| Formula | Space group | Case | Theory | Remark | Maximum zone-center phonon frequency (no LO-TO splitting) [cm^-1] |
|---|---|---|---|---|---|
| Ta2NbWRu2 | Cmmm | +3% uniaxial strain along [001] | r²SCAN | without LO-TO splitting | 238 |